Relaxed structures from a DFT study of Bi on Si's site next to a vacancy of Si in Si (Fd-3m)

They can include metastable forms and reference structures, such as a clean host or a free molecule. Learned potentials proposed many of the starting structures, and made any amorphous part.

A periodic cell (BiSi254, net moment 1 μB), relaxed in DD-r2SCAN (8.5% exact exchange):
255
Lattice="-10.8755 10.8755 10.8755 10.8755 -10.8755 10.8755 10.8755 10.8755 -10.8755" pbc="T T T"
Si 10.874 8.156 -8.158
Si 9.516 6.798 -6.797
Si 12.233 9.516 -6.799
Si 9.506 12.238 -6.806
Si 10.86 10.875 -5.452
Si 5.436 5.447 -5.426
Si 10.876 5.439 -5.437
Si 8.15 8.156 -5.442
Si 4.08 4.078 -4.076
Si 9.518 4.081 -4.074
Si 6.797 6.803 -4.071
Si 12.236 6.8 -4.077
Si 4.077 9.517 -4.079
Si 9.506 9.518 -4.087
Si 6.794 12.238 -4.081
Si 5.439 2.72 -2.716
Si 10.879 2.723 -2.714
Si 16.314 2.72 -2.719
Si 2.719 5.437 -2.718
Si 8.157 5.44 -2.716
Si 13.596 5.441 -2.719
Si 5.436 8.161 -2.716
Si 10.865 8.158 -2.728
Si 8.153 10.877 -2.722
Si 5.436 13.596 -2.72
Si 2.717 16.313 -2.718
Si 4.08 1.357 -1.359
Si 9.518 1.362 -1.357
Si 14.956 1.362 -1.357
Si 1.366 4.07 -1.361
Si 6.798 4.08 -1.357
Si 12.238 4.085 -1.355
Si 4.079 6.797 -1.359
Si 9.517 6.801 -1.357
Si 1.361 9.516 -1.361
Si 6.796 9.518 -1.359
Si 12.223 9.524 -1.373
Si 4.077 12.236 -1.36
Si 1.358 20.39 -1.359
Si -0.001 0 0
Si 5.438 0 0.001
Si 10.877 0.002 0.002
Si 16.312 0.001 0.001
Si 2.723 2.715 0.001
Si 8.158 2.721 0.002
Si 13.596 2.722 0.001
Si 0.012 5.425 0.001
Si 5.438 5.438 0.001
Si 10.88 5.446 0.003
Si 2.719 8.156 0
Si 8.155 8.158 0.001
Si 13.566 8.157 -0.037
Si 0.002 10.873 0.002
Si 5.436 10.875 0
Si 10.869 10.877 -0.005
Si 2.718 13.594 -0.001
Si 2.717 19.031 0
Si 4.077 -1.36 1.359
Si 9.517 -1.358 1.36
Si 14.953 -1.359 1.36
Si 20.39 -1.36 1.358
Si 1.359 1.358 1.359
Si 6.798 1.36 1.36
Si 12.235 1.362 1.361
Si 17.67 1.362 1.357
Si -1.358 4.078 1.358
Si 4.079 4.078 1.36
Si 9.517 4.082 1.361
Si 14.955 4.083 1.358
Si 1.361 6.797 1.359
Si 6.797 6.797 1.361
Si 12.246 6.815 1.359
Si -1.359 9.516 1.36
Si 4.078 9.515 1.36
Si 9.515 9.517 1.358
Si 1.36 12.235 1.36
Si 6.796 12.233 1.357
Si 4.077 14.954 1.359
Si 1.356 17.67 1.359
Si 5.438 -2.719 2.719
Si 10.877 -2.719 2.718
Si 16.311 -2.72 2.718
Si 2.718 -0.001 2.719
Si 8.158 0.001 2.719
Si 13.593 0.002 2.719
Si 19.026 0 2.713
Si -0.001 2.718 2.718
Si 5.438 2.719 2.72
Si 10.876 2.723 2.72
Si 16.312 2.722 2.717
Si 2.72 5.439 2.719
Si 8.156 5.437 2.721
Si 13.598 5.447 2.715
Si 0.001 8.157 2.719
Si 5.437 8.155 2.721
Si 10.873 8.158 2.718
Si -2.692 10.882 2.745
Si 2.719 10.875 2.72
Si 8.155 10.874 2.718
Si 0.003 13.595 2.721
Si 5.436 13.59 2.714
Si -2.72 16.313 2.72
Si 2.719 16.314 2.718
Si 4.078 -4.079 4.077
Si 14.953 -4.079 4.078
Si 6.798 -1.36 4.077
Si 12.234 -1.359 4.079
Si 17.668 -1.358 4.075
Si 4.077 1.359 4.077
Si 9.516 1.361 4.08
Si 14.952 1.362 4.078
Si 1.358 4.081 4.076
Si 6.796 4.077 4.081
Si 12.237 4.085 4.076
Si -1.361 6.8 4.077
Si 4.078 6.795 4.081
Si 9.516 6.798 4.078
Si -4.065 9.524 4.09
Si 1.361 9.516 4.08
Si 6.797 9.515 4.08
Si 12.236 9.51 4.077
Si -1.338 12.239 4.099
Si 4.079 12.234 4.078
Si 9.518 12.23 4.076
Si 6.798 14.945 4.071
Si -4.077 14.969 4.096
Si 1.361 14.956 4.079
Si 2.718 -2.718 5.436
Si 8.158 -2.721 5.435
Si 13.595 -2.719 5.436
Si 5.436 -0.002 5.435
Si 10.874 -0.001 5.439
Si 16.311 0.002 5.436
Si -2.724 2.723 5.434
Si 2.716 2.719 5.434
Si 8.155 2.717 5.441
Si 13.593 2.723 5.437
Si -0.001 5.439 5.437
Si 5.435 5.433 5.442
Si 10.875 5.439 5.438
Si -2.71 8.158 5.448
Si 2.72 8.156 5.439
Si 8.155 8.154 5.44
Si -5.433 10.877 5.444
Si 5.438 10.875 5.439
Si 10.874 10.872 5.439
Si -2.716 13.597 5.443
Si 2.719 13.594 5.438
Si 5.437 16.301 5.426
Si 0.013 10.875 5.453
Si 6.8 -4.096 6.777
Si 12.237 -4.08 6.794
Si 4.077 -1.36 6.797
Si 9.514 -1.362 6.799
Si 1.339 1.363 6.775
Si 6.793 1.354 6.798
Si 12.233 1.361 6.797
Si -1.364 4.081 6.795
Si 4.076 4.071 6.803
Si 9.515 4.077 6.798
Si 14.952 4.082 6.796
Si -4.081 6.801 6.796
Si 1.359 6.798 6.797
Si 6.796 6.793 6.8
Si 12.235 6.798 6.797
Si -6.796 9.517 6.798
Si -1.351 9.518 6.807
Si 4.079 9.516 6.799
Si 9.513 9.514 6.8
Si -4.075 12.238 6.802
Si 1.368 12.238 6.807
Si 6.797 12.235 6.798
Si 4.079 14.953 6.796
Si 5.444 -2.741 8.132
Si 2.692 0.006 8.129
Si 8.159 -5.441 8.154
Si 10.878 -2.721 8.155
Si 8.153 -0.001 8.16
Si 13.594 0.001 8.155
Si -0.005 2.721 8.153
Si 5.436 2.706 8.165
Si 10.872 2.717 8.158
Si -2.723 5.44 8.155
Si 2.717 5.437 8.157
Si 8.153 5.432 8.16
Si -5.439 8.158 8.158
Si 0.004 8.156 8.163
Si 5.438 8.155 8.158
Si 10.873 8.154 8.158
Si -8.156 10.874 8.158
Si -2.716 10.877 8.16
Si 2.724 10.876 8.162
Si 8.154 10.875 8.159
Si 9.515 -9.516 9.516
Si 6.797 -6.794 9.516
Si 4.083 -4.068 9.517
Si 9.536 -4.096 9.513
Si 6.835 -1.426 9.478
Si -1.364 1.362 9.513
Si 4.011 1.383 9.484
Si 9.515 1.354 9.52
Si -4.081 4.08 9.515
Si 1.342 4.094 9.514
Si 6.792 4.072 9.521
Si 12.232 4.077 9.517
Si -6.799 6.797 9.516
Si -1.367 6.803 9.516
Si 4.077 6.796 9.517
Si 9.513 6.793 9.517
Si -4.079 9.518 9.517
Si 1.362 9.517 9.52
Si 6.795 9.515 9.518
Si 8.156 -8.155 10.874
Si 5.438 -5.431 10.875
Si 8.181 -2.741 10.869
Si -2.722 2.72 10.874
Si 2.697 2.736 10.87
Si 8.148 2.706 10.877
Si -5.439 5.438 10.875
Si -0.012 5.447 10.877
Si 5.435 5.436 10.878
Si 10.871 5.433 10.878
Si -2.722 8.161 10.877
Si 2.72 8.156 10.877
Si 8.155 8.155 10.875
Bi 5.065 -0.393 11.248
Si 6.796 -4.068 12.23
Si 1.363 1.352 12.226
Si -1.362 4.078 12.233
Si 4.078 4.073 12.235
Si 9.51 4.071 12.237
Si -4.079 6.797 12.234
Si 1.359 6.797 12.235
Si 6.796 6.796 12.236
Si 6.829 1.383 12.302
Si 8.156 -5.435 13.593
Si 5.475 -2.719 13.623
Si 2.694 0.015 13.619
Si 0 2.714 13.592
Si 5.443 2.736 13.616
Si -2.72 5.437 13.594
Si 2.719 5.435 13.594
Si 4.078 -4.06 14.942
Si 6.793 -6.79 14.951
Si 4.087 1.352 14.95
Si 1.362 4.072 14.951
Si -1.357 6.795 14.951
Si 5.434 -5.429 16.309
Si 2.72 -2.717 16.315
Si -2.717 2.715 16.311
Si 2.721 2.715 16.313
Si 0.002 5.434 16.311
Si 1.361 1.355 17.671
Si -1.357 4.074 17.67
Si 0.002 2.715 19.03

A periodic cell (BiSi254, charge -1, net moment 2 μB), relaxed in DD-r2SCAN (8.5% exact exchange):
255
Lattice="-10.8755 10.8755 10.8755 10.8755 -10.8755 10.8755 10.8755 10.8755 -10.8755" pbc="T T T"
Si 9.515 9.516 -9.516
Si 10.876 8.157 -8.155
Si 9.517 6.797 -6.794
Si 6.797 9.516 -6.795
Si 9.507 12.236 -6.802
Si 5.438 5.446 -5.425
Si 10.879 5.441 -5.431
Si 8.158 8.158 -5.433
Si 5.437 10.877 -5.437
Si 10.862 10.876 -5.446
Si 9.517 4.079 -4.075
Si 14.952 4.083 -4.072
Si 6.798 6.803 -4.069
Si 12.238 6.801 -4.067
Si 4.078 9.516 -4.078
Si 9.521 9.515 -4.072
Si 6.797 12.236 -4.078
Si 4.079 14.953 -4.077
Si 10.879 2.724 -2.713
Si 16.314 2.721 -2.718
Si 2.72 5.433 -2.721
Si 8.161 5.442 -2.713
Si 13.605 5.453 -2.702
Si 5.438 8.161 -2.713
Si 10.891 8.167 -2.702
Si 2.717 10.875 -2.718
Si 8.158 10.877 -2.718
Si 5.436 13.593 -2.717
Si 2.718 16.313 -2.719
Si 9.516 1.36 -1.36
Si 14.955 1.362 -1.357
Si 1.364 4.07 -1.361
Si 6.798 4.078 -1.36
Si 12.238 4.087 -1.355
Si 4.077 6.796 -1.359
Si 9.524 6.8 -1.355
Si 1.357 9.514 -1.359
Si 6.799 9.518 -1.357
Si 4.078 12.234 -1.358
Si 1.359 14.954 -1.359
Si -0.001 -0.001 -0.001
Si 5.437 0 0
Si 10.875 0.001 0.001
Si 16.312 0.001 0.001
Si 2.722 2.714 0
Si 8.155 2.718 0.002
Si 13.596 2.724 0.003
Si 0.008 5.425 0
Si 5.438 5.438 0.001
Si 10.88 5.442 0.01
Si 2.717 8.155 0.001
Si 8.161 8.159 0.003
Si -0.003 10.872 0.003
Si 5.438 10.875 0.001
Si 2.717 13.593 0.001
Si 0.005 16.319 0.002
Si 4.078 -1.359 1.36
Si 9.515 -1.36 1.36
Si 14.954 -1.36 1.359
Si 1.357 1.36 1.36
Si 6.795 1.358 1.36
Si 12.235 1.362 1.359
Si 17.67 1.362 1.358
Si 4.078 4.078 1.36
Si 9.515 4.078 1.358
Si 14.953 4.088 1.36
Si 1.356 6.797 1.36
Si 6.799 6.798 1.359
Si 12.247 6.81 1.353
Si 4.077 9.517 1.359
Si 9.525 9.516 1.36
Si 1.357 12.235 1.361
Si 6.799 12.232 1.358
Si -1.354 14.96 1.359
Si 4.078 14.953 1.36
Si 1.363 17.677 1.36
Si 5.437 -2.72 2.72
Si 10.875 -2.72 2.719
Si 16.312 -2.72 2.721
Si 2.717 0 2.72
Si 8.155 -0.001 2.72
Si 13.596 0.001 2.717
Si 19.027 0 2.715
Si -0.005 2.721 2.718
Si 5.436 2.718 2.72
Si 10.874 2.719 2.72
Si 16.31 2.724 2.717
Si 2.717 5.438 2.719
Si 8.157 5.437 2.72
Si 13.59 5.444 2.722
Si -0.007 8.159 2.717
Si 5.438 8.159 2.717
Si 10.881 8.153 2.722
Si -2.712 10.879 2.741
Si 2.717 10.875 2.721
Si 8.161 10.873 2.717
Si -0.002 13.594 2.723
Si 5.438 13.589 2.715
Si -2.72 16.312 2.723
Si 2.719 16.314 2.721
Si 4.077 -4.079 4.081
Si 14.953 -4.081 4.079
Si 1.358 -1.36 4.081
Si 6.796 -1.361 4.08
Si 12.238 -1.36 4.075
Si 4.076 1.359 4.08
Si 9.516 1.359 4.078
Si 14.954 1.362 4.078
Si 1.356 4.079 4.079
Si 6.796 4.079 4.078
Si 12.236 4.079 4.077
Si -1.371 6.801 4.075
Si 4.077 6.801 4.074
Si 9.517 6.798 4.077
Si 1.356 9.516 4.079
Si 6.799 9.517 4.078
Si -1.349 12.23 4.094
Si 4.077 12.235 4.08
Si 6.798 14.945 4.073
Si -4.083 14.965 4.094
Si 1.359 14.955 4.082
Si 2.72 -2.717 5.444
Si 8.155 -2.723 5.44
Si 13.594 -2.72 5.438
Si 5.434 -0.003 5.441
Si 10.88 -0.002 5.433
Si -2.725 2.724 5.434
Si 2.714 2.718 5.44
Si 8.155 2.718 5.439
Si 13.593 2.719 5.439
Si -0.007 5.441 5.434
Si 5.435 5.443 5.433
Si 10.875 5.437 5.438
Si 16.303 5.442 5.433
Si -2.736 8.167 5.422
Si 2.717 8.157 5.437
Si 8.157 8.156 5.439
Si 13.591 8.153 5.431
Si 5.438 10.875 5.438
Si 10.88 10.866 5.433
Si -2.719 13.595 5.441
Si 2.72 13.597 5.442
Si 5.438 16.301 5.43
Si 0.008 10.876 5.451
Si 6.792 -4.093 6.787
Si 12.234 -4.081 6.797
Si 4.078 -1.359 6.808
Si 9.522 -1.359 6.791
Si 1.344 1.355 6.787
Si 6.795 1.358 6.797
Si 12.235 1.359 6.797
Si -1.363 4.079 6.796
Si 4.078 4.085 6.791
Si 9.515 4.078 6.798
Si -4.083 6.8 6.789
Si 1.356 6.797 6.796
Si 6.796 6.797 6.797
Si 12.236 6.798 6.796
Si -1.366 9.515 6.792
Si 4.078 9.516 6.798
Si 9.515 9.517 6.798
Si -4.082 12.232 6.793
Si 1.364 12.236 6.806
Si 6.798 12.235 6.797
Si 5.44 -2.741 8.15
Si 8.165 0 8.148
Si 5.437 2.728 8.148
Si 8.157 -5.441 8.156
Si 10.873 -2.723 8.158
Si 2.697 0.003 8.15
Si -0.004 2.72 8.156
Si 10.874 2.718 8.158
Si -2.725 5.442 8.152
Si 2.714 5.436 8.158
Si 8.155 5.437 8.158
Si -5.441 8.159 8.152
Si -0.005 8.158 8.155
Si 5.436 8.155 8.158
Si 10.874 8.156 8.156
Si -2.72 10.877 8.155
Si 2.722 10.876 8.162
Si 8.155 10.874 8.158
Si -5.437 13.594 8.155
Si 9.516 -9.516 9.515
Si 6.793 -6.793 9.52
Si 9.526 -4.093 9.521
Si 6.849 -1.412 9.464
Si -1.355 1.356 9.52
Si 4.025 1.412 9.464
Si 9.516 1.358 9.518
Si -4.079 4.078 9.515
Si 1.344 4.089 9.521
Si 6.795 4.079 9.518
Si -6.797 6.798 9.514
Si -1.369 6.803 9.515
Si 4.076 6.795 9.517
Si 9.516 6.798 9.517
Si -9.516 9.517 9.514
Si -4.082 9.518 9.514
Si 1.357 9.516 9.516
Si 6.795 9.516 9.518
Si -6.796 12.232 9.514
Si 4.063 -4.045 9.554
Si 1.393 -1.374 9.554
Si 8.156 -8.155 10.874
Si 5.437 -5.425 10.876
Si 8.163 -2.74 10.873
Si 0.012 0 10.876
Si -2.717 2.718 10.874
Si 2.697 2.726 10.873
Si 8.165 2.728 10.876
Si -5.439 5.438 10.875
Si -0.013 5.446 10.875
Si 5.434 5.435 10.879
Si -8.155 8.159 10.875
Si -2.725 8.161 10.875
Si 2.717 8.155 10.876
Si 8.155 8.155 10.877
Si 2.767 -2.671 10.969
Bi 5.097 -0.339 11.216
Si 9.509 -6.792 12.237
Si 6.759 -4.045 12.249
Si 9.505 -1.359 12.235
Si 1.392 1.323 12.249
Si -1.355 4.072 12.237
Si 4.078 4.068 12.235
Si -4.079 6.796 12.236
Si 1.358 6.795 12.236
Si 6.796 6.795 12.237
Si 6.849 1.412 12.288
Si 5.345 -2.672 13.546
Si 2.765 -0.09 13.548
Si 8.14 -5.423 13.584
Si 0.015 2.703 13.584
Si 5.44 2.726 13.616
Si -2.717 5.433 13.593
Si 2.72 5.432 13.593
Si 4.084 -4.066 14.941
Si 1.372 -1.354 14.941
Si 6.759 -1.374 14.92
Si 4.064 1.323 14.921
Si 6.792 -6.789 14.951
Si -1.351 1.355 14.951
Si 1.363 4.067 14.95
Si -1.359 6.794 14.954
Si 5.437 0 16.301
Si -2.714 2.714 16.309
Si 2.729 2.703 16.298
Si 0.003 5.431 16.31
Si 4.077 -1.36 17.663
Si 1.362 1.355 17.664
Si -1.359 4.075 17.672
Si 4.076 4.072 17.668
Si 2.721 -0.002 19.027
Si 0.004 2.714 19.027

A periodic cell (BiSi254, net moment 1 μB), relaxed in r2SCAN:
255
Lattice="-10.8885 10.8885 10.8885 10.8885 -10.8885 10.8885 10.8885 10.8885 -10.8885" pbc="T T T"
Si 10.887 8.166 -8.168
Si 9.527 6.806 -6.806
Si 12.247 9.527 -6.808
Si 9.517 12.252 -6.814
Si 10.873 10.888 -5.458
Si 10.889 5.446 -5.443
Si 5.443 5.454 -5.433
Si 8.16 8.166 -5.449
Si 4.085 4.083 -4.081
Si 9.53 4.086 -4.079
Si 14.973 4.083 -4.085
Si 6.805 6.812 -4.076
Si 12.25 6.808 -4.082
Si 4.082 9.529 -4.084
Si 9.518 9.53 -4.091
Si 6.802 12.252 -4.086
Si 5.446 2.723 -2.719
Si 10.892 2.726 -2.717
Si 16.334 2.724 -2.722
Si 2.722 5.443 -2.722
Si 8.167 5.447 -2.719
Si 13.612 5.447 -2.722
Si 5.442 8.171 -2.719
Si 10.878 8.168 -2.731
Si 8.162 10.891 -2.725
Si 5.442 13.613 -2.725
Si 4.085 1.359 -1.361
Si 9.53 1.364 -1.358
Si 14.974 1.363 -1.358
Si 1.368 4.075 -1.362
Si 6.806 4.085 -1.359
Si 12.253 4.09 -1.357
Si 4.084 6.805 -1.361
Si 9.529 6.809 -1.359
Si 1.362 9.527 -1.362
Si 6.804 9.53 -1.36
Si 12.239 9.534 -1.374
Si 4.082 12.251 -1.362
Si 1.359 20.415 -1.361
Si -0.001 -0.001 0
Si 5.445 0 0.001
Si 10.89 0.002 0.002
Si 16.332 0.001 0.001
Si 2.726 2.718 0.001
Si 8.168 2.725 0.002
Si 13.612 2.725 0.002
Si 0.012 5.432 0.001
Si 5.444 5.445 0.001
Si 10.895 5.455 0.003
Si 2.722 8.166 0
Si 8.165 8.168 0.001
Si 13.592 8.177 -0.032
Si 0.001 10.886 0.002
Si 5.443 10.889 -0.001
Si 10.883 10.89 -0.006
Si 2.721 13.611 -0.001
Si 2.72 19.053 0
Si 4.082 -1.362 1.361
Si 9.528 -1.36 1.362
Si 14.97 -1.361 1.362
Si 20.414 -1.362 1.36
Si 1.361 1.36 1.36
Si 6.806 1.362 1.362
Si 12.25 1.364 1.362
Si 17.691 1.363 1.359
Si -1.36 4.083 1.36
Si 4.084 4.083 1.362
Si 9.53 4.088 1.362
Si 14.973 4.089 1.36
Si 1.363 6.805 1.361
Si 6.805 6.806 1.363
Si 12.266 6.828 1.358
Si -1.361 9.527 1.362
Si 4.083 9.526 1.362
Si 9.527 9.529 1.36
Si 1.362 12.249 1.362
Si 6.804 12.247 1.359
Si 4.082 14.971 1.36
Si 1.358 17.691 1.36
Si 5.444 -2.722 2.722
Si 10.89 -2.722 2.722
Si 2.721 -0.001 2.722
Si 8.168 0.002 2.723
Si 13.609 0.002 2.723
Si 19.049 0 2.716
Si -0.001 2.722 2.721
Si 5.445 2.722 2.723
Si 10.89 2.726 2.724
Si 16.331 2.725 2.72
Si 2.723 5.445 2.722
Si 8.166 5.444 2.724
Si 13.615 5.456 2.717
Si 0.001 8.167 2.722
Si 5.444 8.165 2.724
Si 10.888 8.169 2.72
Si -2.695 10.894 2.749
Si 2.722 10.888 2.723
Si 8.165 10.887 2.721
Si 0.003 13.611 2.724
Si 5.443 13.606 2.717
Si -2.723 16.332 2.723
Si 2.722 16.333 2.721
Si 14.971 -4.084 4.083
Si 6.806 -1.361 4.082
Si 12.248 -1.36 4.084
Si 17.689 -1.36 4.08
Si 4.082 1.361 4.082
Si 9.528 1.363 4.085
Si 14.97 1.364 4.083
Si 1.36 4.085 4.081
Si 6.805 4.082 4.086
Si 12.253 4.092 4.08
Si -1.363 6.808 4.082
Si 4.083 6.803 4.086
Si 9.528 6.806 4.083
Si -4.07 9.534 4.094
Si 1.363 9.527 4.085
Si 6.805 9.526 4.085
Si 4.084 12.248 4.083
Si 9.529 12.245 4.081
Si -1.339 12.253 4.103
Si -4.082 14.987 4.1
Si 1.363 14.974 4.084
Si 6.806 14.963 4.076
Si 2.722 -2.721 5.443
Si 8.168 -2.724 5.441
Si 13.611 -2.722 5.443
Si 5.442 -0.003 5.443
Si 10.886 0 5.446
Si 16.33 0.002 5.443
Si -2.727 2.726 5.441
Si 2.72 2.723 5.441
Si 8.164 2.72 5.448
Si 13.609 2.726 5.443
Si -0.001 5.446 5.443
Si 5.442 5.439 5.449
Si 10.888 5.445 5.444
Si 2.723 8.166 5.445
Si 8.166 8.164 5.446
Si -5.439 10.89 5.449
Si 5.444 10.888 5.445
Si 10.889 10.885 5.444
Si -2.719 13.613 5.449
Si 2.722 13.61 5.445
Si 5.443 16.321 5.432
Si -2.713 8.167 5.454
Si 0.014 10.888 5.459
Si 6.808 -4.101 6.785
Si 12.252 -4.085 6.802
Si 4.082 -1.361 6.805
Si 9.524 -1.363 6.808
Si 1.34 1.365 6.783
Si 6.801 1.355 6.808
Si 12.247 1.363 6.805
Si -1.366 4.086 6.803
Si 4.081 4.074 6.812
Si 9.526 4.082 6.806
Si 14.97 4.088 6.802
Si -4.086 6.809 6.804
Si 1.361 6.806 6.805
Si 6.804 6.801 6.808
Si 12.25 6.806 6.804
Si -6.804 9.529 6.805
Si -1.353 9.53 6.815
Si 4.084 9.527 6.807
Si 9.525 9.525 6.807
Si 6.806 12.249 6.806
Si -4.08 12.252 6.81
Si 1.369 12.252 6.815
Si 5.45 -2.745 8.142
Si 2.695 0.006 8.139
Si 8.169 -5.447 8.163
Si 10.891 -2.724 8.165
Si 8.16 -0.002 8.173
Si 13.61 0.002 8.165
Si -0.005 2.725 8.163
Si 5.441 2.707 8.178
Si 10.884 2.72 8.168
Si -2.726 5.447 8.165
Si 2.72 5.444 8.167
Si 8.163 5.437 8.17
Si 13.608 5.444 8.166
Si -5.445 8.168 8.168
Si 0.004 8.166 8.172
Si 5.444 8.165 8.167
Si 10.887 8.164 8.167
Si -8.166 10.887 8.168
Si -2.719 10.89 8.17
Si 2.727 10.889 8.172
Si 8.165 10.888 8.167
Si 9.527 -9.528 9.527
Si 6.805 -6.802 9.527
Si 4.086 -4.072 9.53
Si 9.547 -4.101 9.524
Si 6.84 -1.429 9.493
Si -1.366 1.364 9.524
Si 4.014 1.381 9.499
Si 9.525 1.355 9.531
Si -4.086 4.085 9.526
Si 1.343 4.098 9.526
Si 6.8 4.075 9.533
Si 12.246 4.082 9.527
Si -6.807 6.805 9.527
Si -1.368 6.812 9.527
Si 4.083 6.804 9.528
Si 9.525 6.801 9.528
Si -4.084 9.53 9.528
Si 1.364 9.529 9.532
Si 6.804 9.527 9.529
Si 8.166 -8.165 10.887
Si 5.444 -5.437 10.888
Si 8.19 -2.745 10.883
Si -2.725 2.723 10.887
Si 2.7 2.739 10.884
Si 8.155 2.707 10.891
Si -5.446 5.445 10.888
Si 5.442 5.442 10.891
Si 10.883 5.439 10.89
Si -0.012 5.454 10.89
Si -2.726 8.171 10.89
Si 2.723 8.165 10.89
Si 8.165 8.165 10.888
Bi 5.044 -0.419 11.288
Si 6.803 -4.072 12.246
Si 1.366 1.352 12.242
Si -1.363 4.083 12.248
Si -4.084 6.805 12.249
Si 1.361 6.805 12.25
Si 6.804 6.804 12.25
Si 6.833 1.381 12.318
Si 4.082 4.078 12.25
Si 9.52 4.074 12.252
Si 8.166 -5.441 13.609
Si 5.476 -2.712 13.629
Si 2.707 0.01 13.625
Si 0 2.717 13.608
Si 5.449 2.738 13.633
Si -2.723 5.443 13.61
Si 2.723 5.442 13.61
Si 5.442 8.165 13.609
Si 6.801 -6.798 14.968
Si 4.086 -4.06 14.955
Si 1.367 -1.364 14.966
Si 4.09 1.352 14.967
Si 1.364 4.076 14.968
Si -6.806 6.805 14.97
Si -1.358 6.803 14.969
Si 5.44 -5.434 16.326
Si 2.724 -2.72 16.332
Si -2.721 2.719 16.33
Si 2.724 2.717 16.332
Si 0.002 5.44 16.33
Si 1.363 1.356 17.691
Si -1.359 4.079 17.691
Si 0.002 2.719 19.053
